Computed values

Formula, System, Method, Remark, Stable charge state across the 4H-SiC band gap [e]
C on Si's site near the interface of nitrided SiO2 on the polar faces of 4H-SiC, "0.9 Å into the amorphous SiO2 from interface 2, the C face, (000-1), of 4H-SiC against nitrided SiO2, at a site bonded to 1 C + 3 O", HSE06, one site in one model; shallow levels aren't counted; includes a wider rearrangement of the stack, 0.00